First-principles data

HfF4 (amorphous), ligand transfer F* + AlH(CH3)2 → H* + AlF(CH3)2, which hands H to a top Hf atom (originally bonded to 6 F), A = 1.39 nm² per surface cell by r2SCAN+rVV10 (remark: one site of one small amorphous model) → length of the new H-Hf bond in the product 1.82 Å